DFT results

With r2SCAN+rVV10, we obtain for Ba3Y4O9 in R32 a total magnetic moment per atom of 0.00 Bohr magnetons per atom.
Calculations on AsNaS<sub>4</sub>Sr in Ama2, orthorhombic (light: 405, lifetime: 1, gap: G0W0, bands: semilocal) with G₀W₀@r2SCAN, with r2SCAN's spin-orbit correction yield a theoretical band-gap energy (E<sub>g</sub>) in the PV cell of 3.51 eV.
Calculations on MnRhSi in Pnma with r2SCAN meta-GGA yield a ρ<sub>calc</sub> of 7.40 g/cc, an energy above the convex hull of competing phases of -86 meV per atom, a cohesion energy of 5.17 eV/atom and a DOS(E<sub>F</sub>) of 0.27 per eV per atom.
With r2SCAN meta-GGA, we obtain for the hafnium copper silicide Hf<sub>3</sub>CuSi<sub>3</sub> in C2/m, monoclinic a total magnetic moment per atom of 0.00 Bohr magnetons per atom.